Simulation summary

Formula; Space group; System; Functional; Result
Y₂BaSe₃; P3̄m1, #164; in the unit cell of BaLa₂Se₃; OFR2; DOS within ~0.2 eV of EF 0.490 states/eV per atom
ordered Cd₀.₆Hg₀.₄Se; R3m, #160; -; optB88-vdW; mean atomic volume 30.5 Å3/atom